Computed values

According to r²SCAN, Ru5Ag3 [Amm2] (on the lattice of Ru5Rh3) has an average nearest-neighbor distance ⟨d_NN⟩ of 2.487 Å and a mean distance d_avg of the 12 nearest atoms from the Ag site of 2.694 Å.
At the r2SCAN+D3(BJ) level, SrIn2O4 [Pnma] (-3% biaxial strain in the (010) plane, other dimensions held) shows an average high-frequency dielectric constant of 4.123 and a long-wavelength refractive index n_∞ averaged over polarisation directions of 2.031.